DFT results

Within DFT (PBE), Ti3Mo (space group Fm-3m) is found to have a net moment of 0.5 μB per atom. Within AM05, VSnO4 (space group Cmmm) (+1.2% shear strain between [100] and [001]) is found to have a net moment of 0.2 μB per atom. MnFePt3Ni3 (space group P-4m2) (lattice parameters set to MnFeCo3Ni3 values) was studied in vdW-DF2, where its net moment equals 1.2 μB per atom. Within DFT (PBE), ScZrVMn (space group Pmmm) (+2.25% [100]/[010] shear strain) (remark: not the ground state) is found to have a net moment of 1.2 μB per atom. VHfSSe3 (space group P3m1) (ε_[11-20] = +1%, uniaxial) was studied in PBE+D3(BJ), where its net moment equals 0.2 μB per atom. V5Ga2As (space group Pbam) was studied in DFT (PBE), where its net moment equals 0.0 μB per atom. Within DFT (PBE), KMnO2 (space group I-42d) is found to have a net moment of 0.0 μB per atom. Within optB86b-vdW, PtNi2 (space group Immm) is found to have a net moment of 0.5 μB per atom. Within MS2, CoCu (space group R-3m) (ε_[11-20] = -1.5%, uniaxial) is found to have a net moment of 0.9 μB per atom. Mn6AuGaC2 (space group P4/mmm) was studied in optB88-vdW, where its net moment equals 1.4 μB per atom. Within DFT (PBEsol), Rb2AgMnF6 (space group Fm-3m) is found to have a net moment of 0.4 μB per atom. Mn6GaSn (space group P-6m2) (FM) was studied in DFT-LDA, where its net moment equals 0.9 μB per atom. Within DFT (PBE), FeMnNi (space group I4mm) (remark: not the ground state) is found to have a net moment of 1.2 μB per atom. CrMn2BSi (space group I4/mcm) was studied in DFT (PBE), where its net moment equals 0.8 μB per atom. Within HSE03, CoPO4 (space group P3121) is found to have a net moment of 0.7 μB per atom. MnCo2NiB2 (space group Cm) was studied in BLYP, where its net moment equals 0.6 μB per atom. Within DFT (PBE), La2Mn3Ir3Ge4 (space group P2/m) is found to have a net moment of 0.6 μB per atom. MnTi2O4 (space group Fd-3m) was studied in DFT-LDA, where its net moment equals 0.6 μB per atom. Nb2CoB2 (space group P4/mnc) was studied in DFT (PBE), where its net moment equals 0.3 μB per atom. As measured, Pt3Fe (disordered, Fm-3m) has a saturation moment per atom of 1 μB (disordered by plastic deformation, 24.9 at.% Fe). Pt3Fe (space group P4/mmm) was studied in PW91, where its net moment equals 0.0 μB per atom. Within DFT (PBE), Ni5Au2 (space group C2/m) (-3% biaxial strain in the (001) plane) is found to have a net moment of 0.4 μB per atom. Within WC, VMn2Sn (space group Fm-3m) (remark: doubtful) is found to have a net moment of 0.2 μB per atom. Fe3GaBi (space group R-3m) (-0.8% equibiaxial strain in (0001)) was studied in DFT (PBE), where its net moment equals 1.2 μB per atom. Nb3VSe8 (space group P3m1) was studied in hybrid DFT (HSE06), where its net moment equals 0.3 μB per atom. CuGaCr2Se6 (space group R3) (ε_[0001] = +1%, uniaxial) was studied in HSEsol, where its net moment equals 0.5 μB per atom. Sc3Co2Ga2P4 (space group P-3m1) was studied in DFT (PBE), where its net moment equals 0.0 μB per atom. YZnFeO4 (space group R3m) was studied in DFT (PBEsol), where its net moment equals 0.6 μB per atom. Within hybrid DFT (HSE06), a 2D form of RuFeBr6 (remark: doubtful) is found to have a net moment of 0.5 μB per atom. Sr4Cr6WO16 (space group C2) was studied in DFT (r2SCAN), where its net moment equals 0.0 μB per atom. Within DFT-LDA, ZrVSe4 (space group Pc) (-3.6% equibiaxial strain in (001)) is found to have a net moment of 0.2 μB per atom. Within DFT (r2SCAN), NaMnZrF7 (space group Cmcm) is found to have a net moment of 0.5 μB per atom. Au2NiAg (space group F-43m) (lattice parameters set to Cu2NiAg values) was studied in DFT (PBE), where its net moment equals 0.0 μB per atom.